DD-PBE0 on HSE06 geometries run on GaN, defect pair of oxygen substituting for nitrogen and fluorine in an interstitial position, spin-1/2 center with charge +1 and roughly C1 symmetry (remark: this charge is never the stable one) finished: N↑ − N↓ summed over all F atoms = 0.06 electrons, N↑ − N↓ summed over all Ga atoms = -0.01 electrons, N↑ − N↓ summed over all N atoms = 0.94 electrons, N↑ − N↓ summed over all O atoms = 0.00 electrons
CCSD(T)//ωB97X-D3(BJ) run on dissociative electron attachment to gas-phase CF3CH=CHF forming CF3CHCF⁻ + H, parent molecule: (E)-1,3,3,3-tetrafluoropropene (remark: not checked against measurements) finished: thermochemical threshold at 0 K = 2.48 eV
DFT-HSE06 run on H interstitial in amorphous In-Ga-O (In:Ga = 1:1), average over sites (remark: a learned potential made the glass; not checked against measurements; the RPA puts such levels lower in energy; some of its traps are shallow in r2SCAN, and may ionise in a larger cell) finished: (+/-) CTL below the CBM = -0.74 eV, position of the +1/-1 charge-state transition below the conduction band bottom, once each charge state has taken any downhill hop = -0.74 eV
DFT-PBEsol run on Cl segregated to the coincidence interface between Mo(110) and Ru(0001), one solute per 1.05 nm² of interface, lattice-matched at 15:16 surface cells with a 24.7° twist, mismatch strain of 3% and 0.9% taken up by Ru (remark: the same calculation in r2SCAN missed its lab check; an idealized interface, with no sites tried inside the Ru) finished: Rice-Wang embrittlement energy per solute atom, signed negative for embrittlers and positive for cohesion enhancers, solute ending up on the Ru fracture surface = -4.18 eV